Crystal; Symmetry; Case; Method; Remark; Result
TaNb2N3; P-6m2; V substituting for Nb, under +1.5% of biaxial strain in the (0001) plane, 1 in 8; PBEsol; -; substitutional energy 0.5 eV
RbZnCl₃; P6₃/mmc; -; PBEsol; doubtful; directionally averaged hole effective mass (harmonic mean) 1.187 m₀
CoNiCu; C2/m; (100) surface, 12.2 Å film; PBE; -; "density of states within about 0.2 eV of the Fermi energy 1.061 states/eV per atom; DOS spin polarization near EF -66.81 %; maximum local spin moment 1.722 Bohr magnetons"
InS; P6₃/mmc; two-dimensional structure, 1 layer thick; r2SCAN+D3(BJ); -; ionization potential (IP) 6.6 eV